DFT results

- Ti2GaC MAX phase (space group P63/mmc): SOGGA density of states within about 0.4 eV of the Fermi energy 0.376 states/eV per atom
- Sc4Ru2PdGa (space group R-3m, #166): BEEF-vdW density of states within about 0.4 eV of the Fermi energy 0.543 states/eV per atom
- SrHfP2 (space group R3m, #160): HISS density of states within about 0.4 eV of the Fermi energy 0.047 states/eV per atom
- Ti3Cu6Al (space group Amm2, #38), Co_{Cu} (site 6 of 6), dopant: Co, 16.7%: PBEsol density of states within about 0.4 eV of the Fermi energy 0.705 states/eV per atom, total spin moment ms of the cell 0.000 μB, largest single-site spin moment (m_max) 0.000 μB